| crystal | symmetry | system | theory | E_surf [J/m^2] |
|---|---|---|---|---|
| (11-20)-oriented hexagonal CsMgCl3 surface | P6_3/mmc | 7.5 Å thick | PET-OMat-S (machine-learned potential) | 0.13 |